DFT results

| crystal | case | method | remark | result |
|---|---|---|---|---|
| formation of MoO(NH)* and Cl* from MoO(NH)Cl* on the Mo/N-terminated β-Mo2N(001) slab | - | harmonic transition-state theory on RPBE//rev-vdW-DF2 | the program warned about an electronic state | lg(k_fwd/s⁻¹) at 200 °C 8.9; lg(k_fwd/s⁻¹) at 300 °C 9.6; lg(k_fwd/s⁻¹) at 400 °C 10.1; log10(k_rev/s⁻¹) at 300 °C, per site at unit coverages 6.1 |
| 4H-SiC(0001) with an adlayer of H | neutral Ga atom on Si's site, 0.98 nm² cell | HSE06-D3(BJ)//r2SCAN+rVV10 | r2SCAN+rVV10 missed its lab check; a state is metallic, and so sensitive to the k-mesh; its electronic state is in doubt | segregation energy from the fifth atomic layer to the top atomic layer (negative if favourable) 0.08 eV; segregation energy from the fifth atomic layer to the third atomic layer (negative if favourable) 0.03 eV; segregation energy from the fifth atomic layer to the top atomic layer, with that site's H gone to the gas as ½ H2 (negative if favourable) -1.39 eV |
| missing oxygen atom in amorphous In-Ga oxide with an In-to-Ga atomic ratio of 3:1 | 180-atom sample no. 3 | HISS | a learned potential made the glass; not checked against measurements | long-range migration enthalpy Em from the ground-state site, q = +2 1.33 eV |
| polar orthorhombic (Pca21) HfO2 | (011) film at -2% biaxial strain | r²SCAN | not checked against measurements | ⟨ε^S⟩, static relative permittivity 20.4; out-of-plane static dielectric constant at fixed strain 22.3; mean electronic dielectric constant 4.73; static dielectric constant for E ∥ a (long axis), clamped cell 17.9; b-axis static k value at fixed strain 22.7; low-frequency dielectric constant along [001], the polar axis, at constant strain 20.8 |